r2SCAN+rVV10 predicts that the (001) surface plane of cesium lithium sulfide (CsLiS) (space group P4/nmm, no. 129) has a surface energy σ of 0.18 J/m2.
r2SCAN+rVV10 predicts that the (321) surface plane of CdAs<sub>2</sub> (cadmium diarsenide) (space group I4<sub>1</sub>22, no. 98) has a surface energy σ of 0.70 J/m2.
a fit to the RPA's screening (on r2SCAN's bands) gives NaBiS2 (space group I41/amd) an inverse screening length of 1.17 Å⁻¹.
DFT (r2SCAN) gives the (105) surface plane of NbP (niobium phosphide) (space group I4<sub>1</sub>md, no. 109) a surface energy σ of 2.34 J/m2.
r2SCAN+rVV10 predicts that BiCu<sub>2</sub>SbS<sub>4</sub> (space group Cm, no. 8) has a mass density of 5.75 g/cm^3, an energy above the lowest-energy combination of other phases of 49 meV atom⁻¹ and a cohesive energy of the solid of 3.56 eV atom⁻¹.
phonons alone in r2SCAN, at 300 K gives yttrium hafnium nitride (YHf<sub>2</sub>N<sub>2</sub>) (space group R-3m, no. 166) a mean free path of conduction electrons at 300 K with the r2SCAN meta-GGA of 6.0 nm.
DFT (r2SCAN) predicts that Sc3B5Sb (space group P-3m1) has a formation enthalpy of -0.80 eV atom⁻¹.
DFT (r2SCAN) predicts that the (311) surface plane of intermetallic DyMgCu<sub>4</sub> (space group F-43m, no. 216) (remark: on the MgCu3 side of (311), C next to Cu and Dy, H to Cu, Dy and Mg) has a r2SCAN energy of CH<sub>4</sub> fragments coadsorbed on neighboring sites of -0.36 eV.
r2SCAN+rVV10 gives silver hafnium iridium sulfide (AgHfIrS<sub>4</sub>) (space group Imma, no. 74) a formation enthalpy of -0.94 eV atom⁻¹.
r2SCAN+rVV10 gives Ir2In3 (space group P-3m1) a cell volume per atom of 19.2 A^3/atom.
DFT (r2SCAN) gives Sr2CuRuO6 (space group Cm) a formation enthalpy of -1.90 eV atom⁻¹.
DFT (r2SCAN) predicts that Zr<sub>4</sub>Tl<sub>2</sub>C<sub>2</sub>N (space group P-3m1, no. 164) has a calculated energy band gap of 0.00 eV.